Calculated properties

clean tungsten (110) surface, reaction HfCp(OMe)3 → Hf(C5H5)(OMe)2* + OMe* (HfCp(OMe)3 = (cyclopentadienyl)trimethoxohafnium) at a full inhibitor layer of bis(dimethylamino)dimethylsilane (bound by SiMe2(NMe2)2 → SiC4H12N* + C2H6N*; 1.3 per nm²), surface cell area 1.48 nm²
functional: rev-vdW-DF2//r²SCAN+rVV10
remark: not checked against measurements; the inhibitors move aside, over an unknown barrier
reaction energy with the products still adsorbed, referenced to the separated reactants: 1.26 eV